Computed values

We ran CCSD(T)//ωB97X-D3(BJ) on the appearance of Cl⁺ from gaseous WF4Cl2 under electron impact (co-products: WF4Cl + 2 e⁻) (remark: not checked against measurements; some of this molecule's thresholds have a large triples correction) and found that its reaction threshold energy from thermochemistry at 0 K is 15.77 eV.

We ran r2SCAN meta-GGA on an O atom (bonded to 2 In and 2 Ga; 3.54 Å from the defect) at interstitial H (charge -1; as a hydroxyl; nearest metals Ga at 2.4 Å, Ga at 2.6 Å, Ga at 2.6 Å, In at 2.7 Å and In at 3.4 Å) in a-InGaO (In:Ga = 1:1) (remark: such values missed their lab check; a learned potential made the glass; metals trap two of the electrons, and in HSE06 such forms are almost never as stable as charge +1) and found that its C_Q(¹⁷O) is 1.22 MHz and its quadrupolar asymmetry parameter η_Q is 0.39.

We ran RPBE ΔSCF on r2SCAN+rVV10 geometries on a C atom (bonded to H, 2 C and Ru; one of 4 alike) of intact adsorbed Ru(EtCp)2 on bare (110)-oriented tungsten surface (adsorbed at an areal density of 0.88/nm²) (remark: not checked against measurements; partly dissociated, with a bond stretched by over 18%; a charge-transfer final state, so the main line may lie higher) and found that its core-level C 1s binding-energy shift (relative to C bonded to H, 2 C and Ru in gaseous Ru(EtCp)2, a mean over 4 such atoms, after adding the adsorbate-free surface's work function) is -0.48 eV.

When an O atom (bonded to 1 In and 2 Ga; 3.99 Å from the defect) at interstitial H (charge -1; as a hydroxyl; nearest metals Ga at 2.6 Å, Ga at 2.7 Å, Ga at 2.8 Å, Ga at 2.9 Å and Ga at 3.0 Å) in a-InGaO (In:Ga = 1:5) is calculated with r2SCAN meta-GGA (remark: such values missed their lab check; a learned potential made the glass; metals trap two of the electrons, and in HSE06 such forms are almost never as stable as charge +1; includes a lasting rearrangement of the glass), the C_Q(¹⁷O) is 5.10 MHz and the quadrupolar asymmetry parameter η_Q is 0.54.